Simulation summary

We ran DFT-LDA on trigonal W$_3$NbS$_6$Se$_2$ [P3m1, No. 156] and found that its volume is 17.9 Å³ per atom.

When 1T-TiSe$_2$ (+1.5% biaxial strain in the (0001) plane) is calculated with PBE+D3(BJ), the density of states within about 0.2 eV of the Fermi level is 0.304 states/eV per atom, the mean Fermi velocity is 3.849 10⁵ m/s, the energy relative to the unstrained cell is 3.356 meV/atom and the mean in-plane stress, positive in tension is 1.943 GPa.

When rhombohedral Ni$_2$PdCo [R3m, No. 160] is calculated with EAM (force field) (remark: without LO-TO splitting), the top optical phonon is 295 cm⁻¹.

We ran DFT (PBE) on MnFe2Si [R-3m] (+1.5% biaxial strain in the (11-20) plane, other dimensions held) (remark: doubtful) and found that its mean distance to the nearest neighbour is 2.423 Å, its shortest distance from Mn to its first shell of neighbours is 2.431 Å and its longest distance from Mn to its first shell of neighbours is 2.462 Å.

We ran DFT (PBEsol) on cubic SnCuNi$_2$ [F$\bar{4}$3m, No. 216] and found that its density of states within about 0.2 eV of the Fermi level is 0.547 states/eV per atom and its mean Fermi velocity is 6.237 10⁵ m/s.

We ran MACE-MPA-0 (machine-learned potential) on Sr2AlMnO5F [Pmmm] (remark: not the ground state) and found that its bulk modulus is 132 GPa.

We ran PBE+D3(BJ) on Mg2Cd3O5 [I-4m2] and found that its energy of formation is -1.56 eV per atom.

When tetragonal ordered Hf$_{0.25}$Zr$_{0.5}$Ti$_{0.25}$O$_2$ [I$\bar{4}$2m, No. 121] (-1% biaxial strain in the (110) plane) is calculated with r2SCAN meta-GGA, the volume is 10.9 Å³ per atom.

We ran rev-vdW-DF2 on trigonal ordered In$_{0.5}$Al$_{0.5}$P$_{0.5}$Sb$_{0.5}$ [P3m1, No. 156] (-2% biaxial strain in the (11-20) plane) and found that its volume is 27.3 Å³ per atom.

We ran DFT (PBEsol) on monoclinic MoVTaO$_8$ [Cm, No. 8] and found that its calculated band gap is 1.07 eV.

We ran r2SCAN meta-GGA on a sheet of TiZrPTe2 and found that its density of states within about 0.2 eV of the Fermi level is 0.391 states/eV per atom.

We ran DFT (PBE) on trigonal In$_2$Ge$_2$O$_5$ [P$\bar{3}$m1, No. 164] and found that its calculated band gap is 0.30 eV.

When trigonal TaGaCGe [P3m1, No. 156] (+2% biaxial strain in the (0001) plane) is calculated with DFT (PBE), the density of states within about 0.2 eV of the Fermi level is 0.461 states/eV per atom, the energy relative to the unstrained cell is 7.912 meV/atom and the mean in-plane stress, positive in tension is 3.629 GPa.

We ran DFT (PBE) on monoclinic Al$_2$Ga$_6$NP$_7$ [Pm, No. 6] and found that its shortest distance from P to its first shell of neighbours is 2.345 Å and its longest distance from P to its first shell of neighbours is 2.430 Å.

When LiC [Immm] is calculated with GW (G0W0 from PBEsol), the calculated smallest direct gap is 5.564 eV.

When tetragonal MnAgAs [P4/nmm, No. 129] is calculated with DFT (PBE), the energy of formation is 0.09 eV per atom.